| Compound | Case | Functional | Remark | Valence band edge Ev relative to the vacuum above the top surface [eV] | CB edge position vs. top vacuum level [eV] |
|---|---|---|---|---|---|
| a 4-layer stack of GaS in AbbA BccB CbbC BaaB stacking | sites lettered from the bottom, anions in capitals | optB86b-vdW | not checked against measurements | -5.916 | -4.118 |